Simulation summary

crystal & case & functional & remark & log10 of the uptake rate on Mo(110) over that on ZrO2 (250 °C) & log10 of the uptake rate on Mo(110) over that on ZrO2 (400 °C) & log10 of the uptake rate on Mo(110) over that on ZrO2 (550 °C) \\
\hline
bare Mo(110) versus hydroxylated monoclinic ZrO2(-111), with 4.5 bridging OH per nm² & initial uptake of MoO2Cl2 with no inhibitor, precursor at 10 Pa & transition-state theory on r2SCAN+rVV10 (no better than guessing on published processes) & this method missed its lab check on sticking probabilities; first steps on ideal surfaces, not a film's selectivity; this approach missed its lab check on selectivity; uptake on Mo(110) may be too high; uptake on ZrO2 may be too high & 0.0 & 0.0 & 0.0 \\